First-principles data

At the rev-vdW-DF2 level, the surface dissociation step C2H6(ad) → 2 CH3(ad) on rhodium(211) (remark: not checked against measurements) shows a reaction energy (each species adsorbed separately) of -0.26 eV.